| Crystal | Case | Theory | Remark | Result |
|---|---|---|---|---|
| Ru(0001) with adsorbed CH₃CH(CH₃)C(CH₃)CH₃ | - | RPBE//rev-vdW-DF2 | the same calculation in rev-vdW-DF2 missed its lab check; some starts fell apart, so it may be short-lived | ΔE_form (ref. CH₄(g) and H₂(g)) 5.74 eV |
| Mo(321) with adsorbed Mo(CH₃)Cl₄ | - | optB88-vdW//rev-vdW-DF2 | the same calculation in rev-vdW-DF2 missed its lab check; some starts fell apart, so it may be short-lived | formation energy relative to Mo(s), CH₄(g), HCl(g) and H₂(g) -5.94 eV |
| N_O defect in amorphous InGaZnO₄ with a low mass density of 5.24 g cm⁻³ | relative to half a molecule each of N₂ and O₂, electron chemical potential at the CBM, O site with original nearest neighbours Zn at 1.99, 2.00 Å and In at 2.05, 2.16 Å | HISS | a learned potential made the glass; not checked against measurements, and a related check on crystals missed; a single hole may be bound too weakly; one site in one model | formation energy at charge 0 5.08 eV |
| C2 adsorbed on Rh(211) | - | optB88-vdW//rev-vdW-DF2 | the same calculation in rev-vdW-DF2 missed its lab check | ΔE_form (ref. CH₄(g) and H₂(g)) 2.57 eV |
| Ir(111) with adsorbed SiF₃ | - | rev-vdW-DF2 | this method missed its lab check | formation energy (gas-phase references: HF, SiH₄, H₂) -5.14 eV |